1. Mn₂NaO₄ (No. 6): r2SCAN+U magnetic moment 0.0 μB per atom
2. LiZrSe2 (P-3m1): r2SCAN volume 20 Å³ per atom
3. Be₂LiNaAs₂ (No. 129): r2SCAN+rVV10 volume 16 Å³ per atom
4. Rh₃NiAs₂ (No. 115): PBE formation energy -0.4 eV per atom